Compound & Symmetry & Case & Functional & Remark & net spin moment [Bohr magnetons per atom] \\
\hline
Mn9InGa2 & P-62m, No. 189 & biaxial ε∥ = -1%, (0001) plane & PBEsol & doubtful & 0.35 \\